DFT results

| crystal | theory | remark | log10 k_des (s⁻¹) at 200 °C | log10 k_des (s⁻¹) at 300 °C | log10 k_des (s⁻¹) at 400 °C |
|---|---|---|---|---|---|
| CoCp(CO)2 adsorbed on Co/Si-terminated CoSi2(110) | detailed balance with unit sticking on optB88-vdW//rev-vdW-DF2 | the same calculation in rev-vdW-DF2 missed its lab check on binding energies | -0.8 | 2.5 | 4.8 |
| SiH2Cl2 adsorbed on Si-terminated NbSi2(10-12) | detailed balance with unit sticking on optB88-vdW//rev-vdW-DF2 | the same calculation in rev-vdW-DF2 missed its lab check on binding energies; some starts fell apart, so it may be short-lived | 8.7 | 10.1 | 11.0 |
| NHNH(ads) on nitrogen-terminated ε-TaN(10-11) | detailed balance with unit sticking on RPBE//rev-vdW-DF2 | the same calculation in rev-vdW-DF2 missed its lab check on binding energies | -19.8 | -13.3 | -8.8 |
| AlI on the (321) surface of molybdenum | detailed balance with unit sticking on optB88-vdW//rev-vdW-DF2 | the same calculation in rev-vdW-DF2 missed its lab check on binding energies | -24.9 | -17.8 | -12.8 |
| MoO2Br adsorbed on Si-terminated tetragonal MoSi2(112) | detailed balance with unit sticking on r2SCAN+rVV10//rev-vdW-DF2 | the same calculation in rev-vdW-DF2 missed its lab check on binding energies; the surface itself rearranges | -36.5 | -26.9 | -20.1 |
| C2H6 on the (111) surface of iridium | detailed balance with unit sticking on rev-vdW-DF2 | this method missed its lab check on binding energies | 11.6 | 11.9 | 12.2 |
| adsorbed TiF3 on Al-terminated Al3Ti(110) | detailed balance with unit sticking on RPBE//rev-vdW-DF2 | the same calculation in rev-vdW-DF2 missed its lab check on binding energies | 2.3 | 5.0 | 6.9 |
| CH3N(CH3)CHCHN(CH3)CH3 adsorbed on Ni-terminated δ-Ni2Si(100) (axes b < a < c) | detailed balance with unit sticking on r2SCAN+rVV10//rev-vdW-DF2 | the same calculation in rev-vdW-DF2 missed its lab check on binding energies | -9.5 | -4.6 | -1.1 |
| RuCl2(CO)3 on the (0001) surface of ruthenium | detailed balance with unit sticking on RPBE//rev-vdW-DF2 | the same calculation in rev-vdW-DF2 missed its lab check on binding energies; some starts fell apart, so it may be short-lived | -10.6 | -5.7 | -2.3 |
| HCHO adsorbed on Si-terminated IrSi(011) (axes b < a < c) | detailed balance with unit sticking on r2SCAN+rVV10//rev-vdW-DF2 | the same calculation in rev-vdW-DF2 missed its lab check on binding energies | -4.7 | -0.9 | 1.8 |
| AlHF2 adsorbed on W(110) | detailed balance with unit sticking on rev-vdW-DF2 | this method missed its lab check on binding energies | -9.0 | -4.5 | -1.4 |
| C6H6 on the (111) surface of rhodium | detailed balance with unit sticking on rev-vdW-DF2 | this method missed its lab check on binding energies; some starts fell apart, so it may be short-lived | -7.8 | -3.4 | -0.4 |